Q: What does HSE06 give for MgRuIn (Amm2) (-3.6% biaxial strain in the (001) plane) (remark: doubtful: the average over energy may be far from the value at the Fermi level itself, and can even change the other way)?
A: The density of states N(E) averaged over approximately EF ± 0.2 eV is 0.278 states/eV per atom.

Task: estimate the LDA result for TaOsAgO6 (P312) (-2% biaxial strain in the (0001) plane).
Answer: density of states N(E) averaged over approximately EF ± 0.2 eV 0.589 states/eV per atom, DOS spin polarization near EF 6.38 % and maximum spin magnetic moment on a single atom 0.766 μB

Task: estimate the revTPSS result for Ca2RhPt3 (R-3m).
Answer: density of states N(E) averaged over approximately EF ± 0.2 eV 0.419 states/eV per atom

Q: What does LDA give for Nb5Ru (Cmmm) (+3% shear strain between [001] and [100])?
A: The density of states N(E) averaged over approximately EF ± 0.2 eV is 0.773 states/eV per atom.

Q: What does r2SCAN give for MgZrPd (P-62m)?
A: The density of states N(E) averaged over approximately EF ± 0.2 eV is 0.800 states/eV per atom, the arithmetic mean of the Voigt and Reuss shear moduli is 26.37 GPa, the aggregate Young's modulus Y (VRH) is 73.18 GPa, the elastic stiffness coefficient c11 is 140.6 GPa, the elastic stiffness coefficient c12 is 90.38 GPa and the elastic stiffness coefficient c13 is 100.7 GPa.

Task: estimate the PBEsol result for AgCu2I4 (P-42m) (-1% biaxial strain in the (110) plane).
Answer: density of states N(E) averaged over approximately EF ± 0.2 eV 0.715 states/eV per atom, energy difference ΔE with respect to the unstrained lattice 0.793 meV/atom and direction-averaged in-plane stress σip (positive for tension) -0.416 GPa

Task: estimate the r2SCAN result for AgTlVF6 (F-43m) (remark: doubtful: the average over energy may be far from the value at the Fermi level itself, and can even change the other way).
Answer: density of states N(E) averaged over approximately EF ± 0.2 eV 0.918 states/eV per atom

Q: What does rev-vdW-DF2 give for AgZn5 (Cmmm)?
A: The density of states N(E) averaged over approximately EF ± 0.2 eV is 0.296 states/eV per atom.

Q: What does mTASK give for BaO2 (I41/amd)?
A: The density of states N(E) averaged over approximately EF ± 0.2 eV is 1.338 states/eV per atom.

Task: estimate the PBEsol result for W2Co3PtNi2 (Pmm2) (+1.5% uniaxial strain along [001]).
Answer: density of states N(E) averaged over approximately EF ± 0.2 eV 0.785 states/eV per atom, energy difference ΔE with respect to the unstrained lattice 1.952 meV/atom and tension-positive uniaxial stress 3.392 GPa

Task: estimate the optPBE-vdW result for Mg3Pt2Cd2 (R-3m).
Answer: density of states N(E) averaged over approximately EF ± 0.2 eV 0.368 states/eV per atom

Q: What does MS1 give for CeCu2Si2 (I4/mmm) (remark: doubtful: the cells may be in different spin or electronic states, so their differences needn't come from the stated change)?
A: The density of states N(E) averaged over approximately EF ± 0.2 eV is 0.906 states/eV per atom.